Calculated properties

r2SCAN meta-GGA run on Nb2Mo2AlC3 in P63/mmc, W substituting for Mo, 25% W finished: cell length a = 3.120 Å, c = 23.67 Å, mean dopant–neighbour distance over the 3 closest atoms = 2.086 Å, change in average atomic volume = -0.029 %
HSE06 hybrid DFT run on brownmillerite-type C2A, silver atom occupying an aluminum lattice site (6-fold site), dopant: Ag, 25% finished: calculated maximum gap around the Fermi energy = 2.373 eV, calculated energy separation between the highest filled and lowest empty states = 2.162 eV
OFR2 run on Ag6NiF8 in R-3 finished: D(E) averaged from about 0.4 eV below to about 0.4 eV above E_F = 0.375 states/eV per atom, spin polarization near the Fermi level = -33.67 %, maximum local spin moment = 1.660 μ_B
r2SCAN meta-GGA run on TiIrAl2, film, in (100) orientation,, ≈8 Å thick, Al → Pt substitution at the outermost Al sites finished: work function φ = 4.67 eV
PET-OMAD-S (machine-learned potential) run on AlB2P2Sb in P3m1 finished: incompressibility = 105 GPa
SevenNet-0 (machine-learned potential) run on Cu4MnHgGe2Te8 in Amm2 finished: formation energy from the elements = -0.15 eV/atom
OFR2 run on Ga2AlP3 in F222 (remark: doubtful: it includes the strain energy of another functional's geometry) finished: formation energy from the elements = -0.01 eV/atom
HSE06 hybrid DFT run on Si8C5Ge3 in Cm, phosphorus atom occupying a germanium lattice site (site 1 of 3), on 1 of 6 sublattice sites finished: energy of substitution = -0.81 eV
r2SCAN+rVV10 run on (001) TiPtAu surface in P4/nmm, 8.5 Å thin film finished: D(E) averaged from about 0.2 eV below to about 0.2 eV above E_F = 0.887 states/eV per atom
PBEsol+DMFT run on RbCrSe2 in R-3m, neutral rubidium self-interstitial, 28-atom supercell finished: maximum long-time d-shell magnetic moment in the paramagnetic phase = 3.471 μ_B, largest instantaneous d-shell moment m_inst = 3.641 μ_B
HSE06 hybrid DFT run on K2VBr6, film, in (111) orientation,, ~12 Å thick, indexed on the ordered crystal's axes, outermost K replaced by Rb finished: maximum local spin moment = 1.063 μ_B
HSE06 hybrid DFT run on SrH2O2 in Pnma finished: cell length a = 9.971 Å, b lattice parameter = 3.932 Å, c = 6.051 Å
mTASK run on Li2BaTiO4 in I-42m, neutral Ti-on-Li antisite, 32-atom cell finished: total spin magnetic moment of the cell = 1 μ_B, maximum local spin moment = 0.325 μ_B
r2SCAN meta-GGA run on (100) EuRh2Ge2 surface in I4/mmm, 8.2 Å thin film finished: D(E) averaged from about 0.2 eV below to about 0.2 eV above E_F = 0.889 states/eV per atom, spin polarization near the Fermi level = 56.20 %, maximum local spin moment = 6.934 μ_B
r2SCAN meta-GGA run on (101) AuAlS2 surface in P42/m, 12.5 Å thin film finished: electron affinity (EA) = 3.59 eV
r2SCAN meta-GGA run on (001) diyttrium tritelluride surface in Fddd, 12.9 Å thin film finished: calculated VBM–CBM gap = 1.44 eV